Calculated properties

Q: What does GGA-PBEsol give for Fe5Ga [C2/m]?
A: The magnetic moment per atom is 1.82 Bohr magnetons per atom.

Task: estimate the PBEsol+SOC result for SrCaFe4Ge4 [Cmmm].
Answer: magnetic moment per atom 0.76 Bohr magnetons per atom

Q: What does DFT-LDA give for LaY2TiO [P4/mmm] (on the lattice of LaY2ZrO)?
A: The magnetic moment per atom is 0.00 Bohr magnetons per atom.

Task: estimate the PBEsol+U result for Au2MnZrSe4 [Fmm2].
Answer: magnetic moment per atom 0.00 Bohr magnetons per atom

Task: estimate the PBEsol+SOC result for FeCuZn6 [P4/mmm] (remark: not the ground state).
Answer: magnetic moment per atom 0.23 Bohr magnetons per atom

Q: What does r2SCAN meta-GGA give for CoAuCu [P3m1] (+3% biaxial strain in the (11-20) plane, other dimensions held)?
A: The magnetic moment per atom is 0.66 Bohr magnetons per atom.

Task: estimate the HSEsol result for Cu2CrAlO4 [C2/m].
Answer: magnetic moment per atom 0.00 Bohr magnetons per atom

Q: What does r²SCAN-L give for VSe [P63/mmc] (+2% uniaxial strain along [0001]) (remark: not the ground state)?
A: The magnetic moment per atom is 1.46 Bohr magnetons per atom.